scalar-relativistic MP2 gives the Tc–Rh pair (neutral atoms, isolated) (lowest state found, classical two-body scattering using the repulsive portion of V(R), COM collision energy) (remark: not checked against measurements; far from CCSD(T), as second order isn't enough) a momentum-transfer cross section (at 100 eV) of 4.44 Å². scalar-relativistic MP2 predicts that the V–Br pair (neutral atoms, isolated) (lowest state found, classical two-body scattering using the repulsive portion of V(R), COM collision energy) (remark: not checked against measurements; less sure, as one determinant describes the pair poorly) has a momentum-transfer cross section (at 100 eV) of 3.93 Å², a momentum-transfer cross section (at 300 eV) of 2.40 Å² and a momentum-transfer cross section (at 1000 eV) of 1.22 Å². scalar-relativistic CCSD(T) gives the Be–Rh pair (neutral atoms, isolated) (lowest state found, classical two-body scattering using the repulsive portion of V(R), COM collision energy) (remark: not checked against measurements) a momentum-transfer cross section (at 100 eV) of 2.14 Å², a momentum-transfer cross section (at 300 eV) of 1.19 Å², a momentum-transfer cross section (at 1000 eV) of 0.537 Å² and a momentum-transfer cross section (at 3000 eV) of 0.226 Å². scalar-relativistic MP2 predicts that the P–Ga pair (neutral atoms, isolated) (lowest state found, classical two-body scattering using the repulsive portion of V(R), COM collision energy) (remark: not checked against measurements) has a momentum-transfer cross section (at 100 eV) of 3.09 Å², a momentum-transfer cross section (at 300 eV) of 1.82 Å², a momentum-transfer cross section (at 1000 eV) of 0.951 Å² and a momentum-transfer cross section (at 3000 eV) of 0.445 Å². scalar-relativistic LDA predicts that the Mn–Xe pair (neutral atoms, isolated) (lowest state found, classical two-body scattering using the repulsive portion of V(R), COM collision energy) (remark: not checked against measurements) has a momentum-transfer cross section (at 100 eV) of 4.56 Å², a momentum-transfer cross section (at 300 eV) of 2.82 Å², a momentum-transfer cross section (at 1000 eV) of 1.50 Å² and a momentum-transfer cross section (at 3000 eV) of 0.788 Å². scalar-relativistic r2SCAN predicts that a pair of neutral Be atoms in vacuum (lowest state found, classical two-body scattering using the repulsive portion of V(R), COM collision energy) (remark: not checked against measurements) has a momentum-transfer cross section (at 100 eV) of 0.811 Å², a momentum-transfer cross section (at 300 eV) of 0.325 Å², a momentum-transfer cross section (at 1000 eV) of 0.0937 Å² and a momentum-transfer cross section (at 3000 eV) of 0.0228 Å². scalar-relativistic r2SCAN gives the Ar–As pair (neutral atoms, isolated) (lowest state found, classical two-body scattering using the repulsive portion of V(R), COM collision energy) (remark: not checked against measurements) a momentum-transfer cross section (at 100 eV) of 3.85 Å², a momentum-transfer cross section (at 300 eV) of 2.22 Å², a momentum-transfer cross section (at 1000 eV) of 1.08 Å² and a momentum-transfer cross section (at 3000 eV) of 0.526 Å². scalar-relativistic LDA gives the Zn–Pb pair (neutral atoms, isolated) (lowest state found, classical two-body scattering using the repulsive portion of V(R), COM collision energy) (remark: not checked against measurements) a momentum-transfer cross section (at 100 eV) of 4.77 Å², a momentum-transfer cross section (at 300 eV) of 3.11 Å², a momentum-transfer cross section (at 1000 eV) of 1.75 Å² and a momentum-transfer cross section (at 3000 eV) of 0.972 Å².